Simulation summary

hexagonal MnSn (P6/mmm), (101̄1)-oriented surface, 4.2 Å film; DFT-PBEsol (remark: doubtful); density of states within about 0.2 eV of the Fermi level: 0.978 states/eV per atom; spin polarisation near the Fermi level: -43.85 %
Ca6NiSb2 (P-62m), (10-10) surface, 21.4 Å film; DFT-PBEsol; density of states within about 0.2 eV of the Fermi level: 0.613 states/eV per atom
Zr3N2 (R-3c); DFT-PBEsol; density of states within about 0.2 eV of the Fermi level: 0.430 states/eV per atom
orthorhombic NbRu₂NiAl₂ (Amm2), (0 1 0)-oriented surface, 4.2 Å film; DFT (LDA); density of states within about 0.2 eV of the Fermi level: 0.731 states/eV per atom
tetragonal TaZn₈ (I4/mmm), (1 0 0)-oriented surface, 16.3 Å film; r2SCAN+SOC; density of states within about 0.2 eV of the Fermi level: 0.349 states/eV per atom
LaYRhCu (F-43m); DFT (r2SCAN); density of states within about 0.2 eV of the Fermi level: 0.631 states/eV per atom; mean Fermi velocity: 5.585 10⁵ m/s
tetragonal La₂ScGe₂ (P4/mbm), (1 0 0)-oriented surface, 14.9 Å film; HISS+SOC; density of states within about 0.2 eV of the Fermi level: 0.504 states/eV per atom
Y2IrNiAl (Imm2); hybrid DFT (HSE06); density of states within about 0.2 eV of the Fermi level: 0.556 states/eV per atom
tetragonal TbNiSb₂ (P4/nmm), (1 0 0)-oriented surface, 4.3 Å film; PBEsol+SOC; density of states within about 0.2 eV of the Fermi level: 2.376 states/eV per atom; largest spin moment on one atom: 5.587 μB; largest orbital moment on one atom, in size: 1.778 μB
tetragonal Mg₂IrSi₂ (P4/mbm); WC; density of states within about 0.2 eV of the Fermi level: 0.160 states/eV per atom
orthorhombic MnAl₂ (Fddd), (0 1 0)-oriented surface, 5.9 Å film; DFT (r2SCAN); density of states within about 0.2 eV of the Fermi level: 0.542 states/eV per atom; spin polarisation near the Fermi level: -54.67 %; largest spin moment on one atom: 3.550 μB
Hf₂TlC MAX phase, (101̄0)-oriented surface, 8.6 Å film; hybrid DFT (HSE06); density of states within about 0.2 eV of the Fermi level: 0.393 states/eV per atom
tetragonal ordered Hf₀.₅Zr₀.₅Ag (P4mm), (1 1 0)-oriented surface, 12.1 Å film; v2-sregTM; density of states within about 0.2 eV of the Fermi level: 0.691 states/eV per atom
tetragonal CaScPt₂Al (I4̄m2), (1 0 0)-oriented surface, 8.3 Å film; DFT-PBEsol; density of states within about 0.2 eV of the Fermi level: 0.612 states/eV per atom
rhombohedral Y₄PtZn₂Al (R3̄m); DFT (r2SCAN); density of states within about 0.2 eV of the Fermi level: 0.489 states/eV per atom
tetragonal V₂Pd (P4/nmm), (1 0 0)-oriented surface, 5.9 Å film; r2SCAN+D3(BJ) (remark: doubtful); density of states within about 0.2 eV of the Fermi level: 0.674 states/eV per atom; spin polarisation near the Fermi level: 42.43 %; largest spin moment on one atom: 2.071 μB